DFT results

Compound & Symmetry & Case & Theory & Remark & Specific surface energy [J/m^2] \\
\hline
orthorhombic cadmium telluride (CdTe) & Pnma & (010) surface plane, 9.5 Å thick & PBEsol+D3(BJ) & doubtful: it includes the strain energy of another functional's geometry & 0.4 \\
monoclinic Pt2Rh2Ti3(001) & C2/m & 6.3 Å thick & r²SCAN & - & 2.0 \\
alpha-uranium trioxide(10-10) & P-3m1 & 19.5 Å thick & r²SCAN & - & 0.7 \\
hexagonal NiCo2Ru(11-20) & P-6m2 & 7.7 Å thick & LDA & doubtful: it includes the strain energy of another functional's geometry & 3.3 \\
WMoCr & P4/nmm & (100) surface, 7.6 Å film & mBEEF & doubtful: it includes the strain energy of another functional's geometry & 3.4 \\
Ca6Zn5Sn & Immm & (001) surface, 7.7 Å film & HSE & doubtful: it includes the strain energy of another functional's geometry & 0.7 \\
monoclinic AlCuSTe(010) & Cc & 7.9 Å thick & HSE & - & 0.4 \\
rhombohedral CuCo3Ru(11-20) & R3m & 3.8 Å thick & GGA-PBEsol & - & 2.7 \\
Hf2Pt2AlSb & I-42d & (110) surface, 8.8 Å film & MACE-MPA-0+D3(BJ) (machine-learned potential) & - & 2.0 \\
orthorhombic InTiHf3(001) & Cmcm & 4.4 Å thick & r²SCAN & - & 1.6 \\
hexagonal PtSc6Se2(10-10) & P-62m & 19.4 Å thick & GGA-PBEsol & - & 0.9 \\
tetragonal SnAu3Pd4(100) & I4/mmm & 4.2 Å thick & PET-OMAD-S (machine-learned potential) & - & 1.4 \\